Simulation summary

formula; case; method; remark; result
otherwise uncovered (001) face of silicon in its 2×1 reconstruction; "band of the Si-Cl stretch of Cl bonded to Si (mixed with the motion of the slab's own bonds; one mode per cell) at the reacting site before the step Cl* + H* → HCl(g) (at the two atoms of one dimer (Si-Cl and Ge-H)), cell area 2.4 nm²"; DFT (PBEsol); -; harmonic frequency 504 cm^-1
Cl on Se's site beside Cl on Se's site in the same plane in free-standing monolayer 2H-WSe2; -; rev-vdW-DF2; not checked against measurements; formation energy of the neutral defect relative to gas-phase Cl2 and solid Se 1.66 eV
(100) surface of Si0.5Ge0.5 with each dimer capped by OH at silicon and H at germanium, the groups alternating sides along the row; "surface Si atom (bonded to O and 2 Ge, and to O of the adsorbate; 1.1 Å below the adsorbate-free surface's top heavy atom) beside reacted MoO2Cl2 (split into Cl2MoO (on Ge and H) and O (on Ge and Si)), surface concentration Γ = 0.82 nm⁻²"; r2SCAN ΔSCF on r2SCAN+rVV10 geometries; "its lab check passed, but had no case like this; one random arrangement of the alloy; other products may be lower"; "Si 2p3/2 core ionization energy (relative to the vacuum level of the surface with no adsorbate, calibrated using one experimental peak) 105.20 eV; Si 2p3/2 binding energy shift relative to the substrate peak 1.57 eV; initial-state contribution to the Si 2p3/2 core-level shift relative to the substrate peak 0.85 eV; core-hole screening contribution to the Si 2p3/2 BE shift relative to the substrate signal 0.72 eV"
CrB-type tantalum monoboride; r2SCAN-optimized geometry with lattice parameters c < a < b; LAK + Boltzmann transport with a constant relaxation time; the same calculation in r2SCAN missed its lab check on Hall coefficients for a constant mean free path; "ordinary Hall coefficient for B ∥ a and ωcτ ≪ 1 at 295 K (RH < 0 for electrons) -5.49 ×10⁻¹⁰ m³/C; low-field Hall coefficient R0 for H ∥ b at T = 295 K -5.08 ×10⁻¹⁰ m³/C; ordinary part of the weak-field Hall coefficient at 295 K for H//c (RH < 0 if electron-like) -10.0 ×10⁻¹⁰ m³/C; low-field ordinary Hall constant at 295 K, averaged over field directions (positive if hole-like) -6.87 ×10⁻¹⁰ m³/C"
adsorbed PCl3 on alpha-cristobalite SiO2(101), 4.9 single SiOH/nm²; associative (non-dissociative) adsorption at 0.61 nm⁻²; r2SCAN+rVV10; -; "net charge of the adsorbed species by Bader partitioning 0.02 e; adsorbate-induced shift of the vacuum level -0.01 eV"
In-doped SiGe (F-43m, 2.2×10²⁰ cm⁻³, 0.926% of Si sites substituted); ordered-alloy model without spin-orbit coupling, periodic arrangement of neutral dopant atoms, undoped bulk r2SCAN cell dimensions; DFT (r2SCAN); not checked against measurements; number of free holes contributed by each dopant atom 1
amorphous InGaZnO_x (In/Ga/Zn molar ratio 5/1/6); "O atom (neighbours Ga at 1.81 Å (which has 3 O), Zn at 2.01 Å (5 O), Zn at 2.03 Å (4 O), Zn at 2.42 Å (5 O); 2.6 Å from the defect) at an O vacancy (charge +1; the missing O was bonded to 2 In and 1 Ga; nearest metals Ga at 1.6 Å, In at 2.0 Å, Zn at 3.2 Å, Zn at 3.3 Å and In at 3.3 Å)"; HSE06 on r2SCAN geometries; "a learned potential made the glass; this form is never the stable one in HSE06"; "s-orbital spin population in the atom's PAW sphere 0.003 electrons; p-electron spin moment of the atom within its PAW sphere 0.054 electrons"
clean (111) surface of platinum; "reaction Ru(chd)(CO)3 → RuC9H8O3* (in which its Ru-C bond parts; Ru(chd)(CO)3 = tricarbonyl(1,3-cyclohexadiene)ruthenium), 1.07 nm² supercell"; RPBE//r2SCAN+rVV10; "r2SCAN+rVV10 missed its lab check on barriers; its electronic state is in doubt; the adsorbed molecule has a nearly broken bond; the saddle may be that of another motion"; activation barrier from the adsorbed state 1.06 eV
Sn_W in free-standing monolayer 2H-WS2; -; r2SCAN+rVV10+SOC; such values missed their lab check; "trap level Et − Ev (0/+) -0.06 eV; trap depth Ec − Et (0/+) 1.77 eV; (+1/0) charge transition level relative to the vacuum level -5.78 eV; trap level Et − Ev (-/0) 0.88 eV; trap depth Ec − Et (-/0) 0.84 eV; (0/-1) charge transition level relative to the vacuum level -4.85 eV"
isolated neutral Ar–Y atom pair; lowest electronic state found, unrestricted calculation; scalar-relativistic r2SCAN; -; "N↑ − N↓ at 0.25 Å separation 1; N↑ − N↓ at 0.3 Å separation 1; N↑ − N↓ at 0.35 Å separation 1; N↑ − N↓ at 0.4 Å separation 1; N↑ − N↓ at 0.45 Å separation 1; N↑ − N↓ at 0.5 Å separation 1"
the aqueous cleavage of the Si-N bond of SiF3-N(SiH3)2 (a cluster model of silicon nitride) by water (helped by NH4⁺); 3 further explicit waters, etchant at 1 mol/L, associative path; r2SCAN-D4/SMD//B3LYP-D4; this method missed its lab check; "ΔG_TS4 relative to the sum of the isolated reactants (Si-N scission, T = 25 °C) 15.0 kJ/mol; relative free energy of the product complex (PC) at 25 °C, with the sum of the isolated reactants set to zero -20.5 kJ/mol"
N on O's site in amorphous In-Ga-Zn oxide (In:Ga:Zn = 5:1:3); at an O site originally bonded to Ga at 1.88 Å, In at 2.16 Å, In at 2.18 Å, In at 2.23 Å; hybrid DFT (HSE06); "a learned potential made the glass; not checked against measurements, and a related check on crystals missed; the RPA puts such levels lower in energy; one site in one model"; trap depth Ec − Et (-/+) 0.44 eV
pristine copper (111) substrate; "surface Cu atom (bonded to 9 Cu, and to F of the adsorbate; 0.1 Å above the adsorbate-free surface's top heavy atom; one of 6 alike) beside intact adsorbed IF5, surface concentration Γ = 1.14 nm⁻²"; PBEsol ΔSCF on r2SCAN+rVV10 geometries; "its lab check passed, but had no case like this; partly dissociated, with a bond stretched by over 18%"; "Cu 2p3/2 core-electron binding energy (CEBE) from EF on a scale anchored to one measured line 932.40 eV; Cu 2p3/2 binding energy shift relative to the substrate peak -0.42 eV"
MoF5 + Zn(C2H5)2 → Mo(C2H5)F4 + Zn(C2H5)F (gas-phase ligand exchange); -; CCSD(T)//ωB97X-D3(BJ); not checked against measurements; enthalpy change from reactants to products at 298 K -54.0 kJ/mol
low-density amorphous InGaZnO4 (5.24 g/cm³); "In atom (bonded to 5 O; to 4 O without the defect; 3.94 Å from the defect) at an O vacancy holding one H (charge -1; as H on metal; the missing O was bonded to 1 In and 2 Zn; nearest metals In at 1.7 Å, Zn at 1.8 Å, Zn at 1.9 Å, Zn at 2.5 Å and Zn at 3.2 Å)"; DFT (r2SCAN); "not checked against measurements; a learned potential made the glass; metals trap two of the electrons, and in HSE06 such forms are almost never as stable as charge +1; without the cell's charged background, about 0.2 eV higher per unit of positive charge; with the core hole its sign may differ"; "initial-state In 1s binding energy relative to the average for indium in the defect-free film -0.04 eV; initial-state ΔBE(In 1s) vs. the same atom without the defect -0.22 eV"
bare m-HfO2(-111) surface; "C atom (in CHO2; bonded to H and 2 O) of reacted HCOOH (split into CHO2 (on Hf) and H (on O)), surface concentration Γ = 0.76 nm⁻²"; r2SCAN on r2SCAN+rVV10 geometries; other products may be lower; Bader effective charge of carbon in the ground state 1.66 e
adatom of oxygen on the (111)-oriented rhodium surface; most favorable site, 1.8 O atoms nm⁻²; rev-vdW-DF2; -; "perpendicular height of oxygen measured from the outermost atoms of the clean surface 1.28 Å; O–Rh nearest-neighbour distance 1.99 Å; Bader charge on O -0.73 e"
amorphous InGaZnO_x (In/Ga/Zn molar ratio 10/1/1); "O atom (of a hydroxyl; neighbours In at 2.11 Å (which has 6 O), In at 2.13 Å (6 O); H at 0.973 Å; 0.97 Å from the defect) at interstitial H (charge +1; as a hydroxyl; nearest metals In at 2.6 Å, In at 2.6 Å, Ga at 2.7 Å, In at 3.1 Å and Zn at 3.2 Å)"; r2SCAN with half a core hole; "such values missed their lab check; a learned potential made the glass"; "oxygen K-edge absorption threshold shift ΔE relative to the same atom in the absence of the defect 2.58 eV; O K-edge XAS spectral centroid relative to that of the same atom in the absence of the defect 1.42 eV"
polar Pca2₁ Hf0.5Zr0.5O2 containing Sc on 6.25% of cation sites together with compensating O-site vacancies on 1.56% of O sites; (001) film with εxx = εyy = +3% in the film plane, one quasirandom Hf15Zr15Sc2O63 supercell, monodomain, index 1 for the long axis, index 3 for the polarization direction relative to fluorite; r2SCAN+rVV10; not checked against measurements; "elastic stiffness coefficient c44 (Voigt notation) 77 GPa; elastic stiffness coefficient c55 (Voigt notation) 52 GPa; elastic stiffness coefficient c66 (Voigt notation) 85 GPa"
the reaction Mo((CH3)3CN)(N(CH3)2)2* → Mo((CH3)3CN)(N(CH3)2)* + N(CH3)2* on Mo(111); -; optB88-vdW//rev-vdW-DF2; this method puts whole depositions too far uphill; ΔE_rxn (species adsorbed separately) -0.56 eV
the gas-phase dissociative ionization e⁻ + RuHF3 → RuF3 + H⁺ + 2 e⁻; -; CCSD(T)//ωB97X-D3(BJ); "not checked against measurements; a ground state's spin is unsure"; Eth (thermochemical, 0 K) 15.92 eV
tetragonal (P42/nmc) ZrO2 with Ge on 6.25% of the cation sites; clamped to the polar phase's (111) plane at -2% biaxial strain, in its own lowest orientation, one quasi-random Zr30Ge2O64 cell; DFT (r2SCAN); "the same calculation in r2SCAN+rVV10 missed its lab check; the tetragonal cell is distorted, and is tetragonal only on average"; "mean static dielectric constant at fixed strain 56.6; zero-frequency out-of-plane permittivity, strain-clamped, with the fourfold axis roughly 55° from the film normal 80.9; smallest eigenvalue of the static εr tensor at zero strain change 18.7; intermediate principal low-frequency dielectric constant at constant strain, ionic plus electronic 38.3; highest principal component of the static clamped-strain permittivity 112.8"
amorphous InGaZnO_x (In/Ga/Zn molar ratio 4/1/1); "H atom (neighbours Zn at 1.65 Å (which has 3 O), Ga at 1.74 Å (4 O); nearest O at 2.40 and 2.57 Å) at interstitial H (charge -1; as H on metal; nearest metals Zn at 1.7 Å, Ga at 1.7 Å, Zn at 2.3 Å, Zn at 2.7 Å and Ga at 3.1 Å)"; LAK on r2SCAN geometries; "such values missed their lab check, which had only other elements; a learned potential made the glass; usually not the lowest form at this charge"; "NQCC C_Q for ²H 0.057 MHz; electric field gradient asymmetry parameter 0.66"
the reaction CH3NHCH2* → CH3NHCH* + H* on Si-terminated MnP-type RhSi(011) (axes b < a < c); -; rev-vdW-DF2; -; "breaking C-H bond distance at the TS 1.51 Å; TS imaginary mode frequency with a frozen slab (absolute value) 504 cm^-1; net Bader charge of the adsorbate at the transition state -0.40 e; ZPVE correction to the forward barrier height -0.19 eV"